First-principles data

LDA predicts that niobium at the tantalum position in tantalum(V) oxide in Cmmm (1/8 substitution) (remark: doubtful) has a substitutional energy of 0.5 eV.
PBE+D3(BJ) predicts that Sb substituting for Te in In4TeSe2S in P3m1 (1 in 4) has a substitutional energy of 1.2 eV.
r2SCAN predicts that silicon at the arsenic position in Al2In2P3As in Pm (1/4 substitution) has a substitutional energy of 2.0 eV.
r2SCAN+rVV10 gives aluminum at the zinc position in ordered Mg0.75Zn0.25O in Pm-3m (1/8 substitution) a substitutional energy of -1.2 eV.
PBE gives selenium at the arsenic position in zinc-blende gallium(III) arsenide (1/16 substitution) (remark: doubtful: it includes the strain energy of another functional's geometry) a substitutional energy of 0.3 eV.
MACE-MPA-0 (machine-learned potential) gives cadmium at the indium position in Ir-In compound Ir3In in Pm-3m (1/8 substitution) a substitutional energy of 0.9 eV.
PBE predicts that germanium at the indium position in indium scandium zinc oxide (InScZnO4) in R3m (1/4 substitution) (remark: doubtful: it includes the strain energy of another functional's geometry) has a substitutional energy of 1.5 eV.
LDA predicts that arsenic at the germanium position in Ti4GeC3 in P-43m (1/4 substitution) has a substitutional energy of -1.8 eV.
PBE predicts that silicon at the boron position (site 2 of 2) in Al2BAs3 in P3m1 (1/6 substitution) (remark: doubtful: it includes the strain energy of another functional's geometry) has a substitutional energy of -0.9 eV.
PET-OMAD-S (machine-learned potential) gives silicon at the phosphorus position in ordered InAs0.25P0.75 in P-43m (1/12 substitution) a substitutional energy of 1.4 eV.
SevenNet-0 (machine-learned potential) gives cadmium at the gallium position in beta-gallium(II) selenide (1/16 substitution) (remark: doubtful: it includes the strain energy of another functional's geometry) a substitutional energy of 0.9 eV.
r2SCAN gives B substituting for C (site 2 of 3) in SnC in P63mc (1 in 24) a substitutional energy of 0.4 eV.